[HSE06 on r²SCAN geometries] InGaZnO₄ in the amorphous phase, O atom (bonded to 1 In, 1 Ga and 1 Zn; 3.69 Å from the defect) at an O vacancy (charge 0; the missing O was bonded to 1 In and 2 Ga; nearest metals Ga at 1.9 Å, In at 2.2 Å, Ga at 3.0 Å, In at 3.0 Å and Zn at 3.5 Å) (remark: such values missed their lab check; a learned potential made the glass; includes a lasting rearrangement of the glass): NQCC C_Q for ¹⁷O = 4.12 MHz